DFT results

transition-state theory on r2SCAN+rVV10 gives the reaction Sn-O-H* + TiCl4 → Sn-O-TiCl3* + HCl (next cycle's ligand exchange; following O-H* + SnCl4 → O-SnCl3* + HCl and then O-SnCl3* + H2O → O-SnCl2(OH)* + HCl and then O-SnCl2(OH)* + H2O → O-SnCl(OH)2* + HCl and then O-SnCl(OH)2* + H2O → O-Sn(OH)3* + HCl; the grafted Sn is bonded to one O and one OH of the surface) on α-cristobalite SiO2(101) with a single-silanol surface concentration of 4.9 × 10¹⁴ cm⁻² (simulation box cross-sectional area: 1.63 nm2) (remark: this method missed its lab check on barriers; a lower path may exist; the products lie above the transition state; the starting surface has a lower form) a log10 of the rate of crossing the barrier in s⁻¹ (from the gas at 1 Torr, per free site, 400 °C) of 4.3, a log10 of the rate constant of crossing the barrier in s⁻¹ (from the adsorbed state, 100 °C) of 4.7, a log10 of the rate constant of crossing the barrier in s⁻¹ (from the adsorbed state, 200 °C) of 6.4, a log10 of the rate constant of crossing the barrier in s⁻¹ (from the adsorbed state, 300 °C) of 7.6 and a log10 of the rate constant of crossing the barrier in s⁻¹ (from the adsorbed state, 400 °C) of 8.3.